We ran DFT-PBEsol on GaAlNP (P3m1, trigonal) and found that its incompressibility is 110 GPa.